DFT results

When In3GaO6 in Pna21 is calculated with HSE06, the computed band gap is 2.92 eV.